Ni10Re2O17 (No. 147) by r²SCAN+U → shear modulus 40 GPa, Young's modulus 96 GPa
Sr9LaNi5O20 (I4) by r²SCAN+U → shear modulus 69 GPa, Young's modulus 173 GPa
SrSn2 (P63/mmc) by r²SCAN+rVV10 → shear modulus 11 GPa, Young's modulus 31 GPa
SiBI7 (No. 146) by r²SCAN → shear modulus 2 GPa, Young's modulus 5 GPa
4H-BaMnO3 by r²SCAN+U → shear modulus 83 GPa, Young's modulus 206 GPa
CaYPTe (No. 160) by r²SCAN+rVV10 → shear modulus 42 GPa, Young's modulus 102 GPa
Cu2Mn3GaO8 (No. 96) by r²SCAN+rVV10 → shear modulus 64 GPa, Young's modulus 171 GPa
half-Heusler LiMgP (F-43m) by r²SCAN → shear modulus 47 GPa, Young's modulus 110 GPa
CrRuO4 (No. 109) by r²SCAN+U → shear modulus 83 GPa, Young's modulus 221 GPa
K3Ta2TcO8F (No. 65) by r²SCAN → shear modulus 105 GPa, Young's modulus 262 GPa
SnGe7P16 (Pm) by r²SCAN → shear modulus 15 GPa, Young's modulus 36 GPa
MoMnC (P2/m) by r²SCAN → shear modulus 110 GPa, Young's modulus 282 GPa
MnNbS2 (No. 160) by r²SCAN → shear modulus 40 GPa, Young's modulus 108 GPa
TiHg (No. 123) by r²SCAN → shear modulus 52 GPa, Young's modulus 136 GPa
BaB2C2 (No. 140) by r²SCAN → shear modulus 86 GPa, Young's modulus 210 GPa
NaFe3Pt2O9 (R-3c) by r²SCAN+U → shear modulus 71 GPa, Young's modulus 190 GPa